compound; space group; theory; remark; mixing energy relative to PbCdSn2Se4 and PbCdSn2S4 in the C2/m structure [meV per atom]
CdPbS2Se2Sn2; C2/m; CAM-B3LYP; doubtful: it includes the strain energy of another functional's geometry; 2.718